First-principles data

We ran r2SCAN on the (101) face of ZrSiO4 [#141] (Zr-terminated, with 2 O beneath, from the bulk band edges) and found that its electron affinity is 1.03 eV.